DFT results

crystal  space group  case  functional  remark  result
rhombohedral C2MgMnO6  R-3  substitutional S on the O site, 1 in 18  hybrid DFT (HSE06)  -  computed largest spacing between adjacent energy levels near the Fermi level 4.352 eV; computed HOMO-LUMO gap 4.352 eV; net spin magnetization integrated over the cell 15 μB; maximum spin magnetic moment on a single atom 4.529 μB
LaCrCl3F3  Fmm2  -  optPBE-vdW  -  E_form -2.7 eV per atom
rhombohedral F18Ge2SnSr3  R32  -  LAK  doubtful: it includes the strain energy of another functional's geometry  E_form -3.4 eV per atom
In2AlN2As  Imm2  (100) surface, 9.2 Å film  r2SCAN+SOC  -  E_vac − E_CBM 4.5 eV
FePd2Zn  -  (110) film, about 8 Å thick, with Ag for the outermost Zn  DFT (r2SCAN)  -  computed E_gap 0.0 eV
orthorhombic BiCaPd  Pnma  (100) face, 14.8 Å film  PET-OMat-S (machine-learned potential)  -  surface energy 0.7 J/m2
rhombohedral Br2CY2  R-3m  sheet, 1 layer  rVV10  doubtful  reciprocal of the direction-averaged inverse hole effective mass 0.730 m0
monoclinic Ag3CuS8Si2Zn2  C2  -  AM05  doubtful  reciprocal of the direction-averaged inverse hole effective mass 1.151 m0
tetragonal Br2Cl4Cs2Sn  I4/mmm  (100) face, 7.5 Å film  HSEsol  -  computed Eg^dir 3.739 eV
rhombohedral InScSe2  R3m  (11-20) face, 7.6 Å film  HISS+SOC  -  E_vac − E_CBM 3.9 eV
tetragonal AlCu2InS4  I-42m  -  DFT (r2SCAN)  -  E_form -0.8 eV per atom
monoclinic Se2Te3Y6  C2/m  substitutional S on the Se site, 1 in 6  DFT-PBEsol  -  average DOS within approximately ±0.4 eV of the Fermi level 0.612 states/eV per atom
rhombohedral TiAl (titanium monoaluminide)  R-3m  -  SevenNet-0 (machine-learned potential)  -  atomic volume 17 Å3/atom
orthorhombic Mo3V  Immm  (010) face, 6.5 Å film  DFT (r2SCAN)  -  mean NN distance 2.632 Å; extent of the slab's atomic coordinates along the surface normal 4.316 Å; minimum atomic pair distance r_min 2.578 Å
hexagonal Cu13Zn3  P-6m2  substitutional Ga on the Zn site (site 1 of 2), 1 in 9  DFT (r2SCAN)  -  average DOS within approximately ±0.4 eV of the Fermi level 0.277 states/eV per atom
hexagonal AsAu2PSr2  P-6m2  (11-20) face, 4.4 Å film  optB88-vdW  doubtful: it includes the strain energy of another functional's geometry  surface energy 0.9 J/m2
hexagonal Al2CuTi6  P-62m  -  DFT (r2SCAN)  -  average DOS within approximately ±0.4 eV of the Fermi level 1.018 states/eV per atom; Voigt–Reuss–Hill shear modulus 71.10 GPa; Young's modulus (Voigt–Reuss–Hill average) 179.9 GPa; second-order elastic constant C11 223.2 GPa; second-order elastic constant C12 95.77 GPa; second-order elastic constant C13 76.77 GPa
rhombohedral BiCsSTe  R3m  -  DFT-PBEsol  without LO-TO splitting  highest phonon wavenumber at q = 0 (without LO–TO splitting) 203 cm^-1
tetragonal NbRu4Y3  P4/mmm  neutral Ru-on-Nb antisite, 32-atom cell  DFT (r2SCAN)  -  average DOS within approximately ±0.4 eV of the Fermi level 0.630 states/eV per atom
rhombohedral Be6NiZn  R-3m  (11-20) face, 9.2 Å film  r2SCAN+rVV10  -  average DOS within approximately ±0.2 eV of the Fermi level 0.266 states/eV per atom
cubic inverse perovskite Ca3GeO  -  substitutional Ba on the Ca site, 1 in 21  AM05  doubtful: it includes the strain energy of another functional's geometry  substitution energy E_sub 0.9 eV
hexagonal AuC2SiTa4  P-6m2  substitutional Cd on the Au site, 1 in 4  DFT (LDA)  doubtful: it includes the strain energy of another functional's geometry  substitution energy E_sub 0.5 eV
tetragonal Al2SiZr  I4/mmm  -  PET-OMat-S (machine-learned potential)  without LO-TO splitting  highest phonon wavenumber at q = 0 (without LO–TO splitting) 318 cm^-1
trigonal CoHf6P2  P31m  substitutional Ta on the Hf site (14-fold site), 1 in 18  hybrid DFT (HSE06)  -  average DOS within approximately ±0.4 eV of the Fermi level 0.438 states/eV per atom
Cu6Zn6In  C2/m  -  HSE03  -  average DOS within approximately ±0.4 eV of the Fermi level 0.174 states/eV per atom
trigonal S8Sn3Zr  P3m1  -  r2SCAN+D3(BJ)  -  E_form -0.9 eV per atom
triclinic CrRu10V  P1  -  optB88-vdW  -  computed E_gap 0.0 eV
rhombohedral Ga7Te10  R32  substitutional Cd on the Te site (site 1 of 5), 1 in 20  hybrid DFT (HSE06)  doubtful: it includes the strain energy of another functional's geometry  substitution energy E_sub 2.9 eV
tetragonal Ag2CsF6K  I422  -  DFT (r2SCAN)  -  crystallographic density Dx 4.975 g/cm³; mean NN distance 2.327 Å; unit-cell edge length a 6.204 Å; lattice constant c 8.702 Å; mean nearest-neighbour (NN) distance of cesium for a coordination number of 12 3.094 Å; mean nearest-neighbour (NN) distance of potassium for a coordination number of 12 3.094 Å
In4Ga4Se7Te  Pm  -  r2SCAN+D3(BJ)  -  unit-cell edge length a 6.799 Å; lattice constant b 3.926 Å; lattice constant c 16.69 Å; conventional unit cell angle β 90.39 deg
monoclinic Ba6FO5  C2/m  substitutional As on the O site (site 2 of 3), 1 in 15  HISS  -  average DOS within approximately ±0.4 eV of the Fermi level 0.146 states/eV per atom
orthorhombic CuIrZn6  Pmm2  neutral Ir-on-Zn antisite (site 3 of 4), 32-atom cell  DFT-PBEsol  -  average DOS within approximately ±0.4 eV of the Fermi level 0.344 states/eV per atom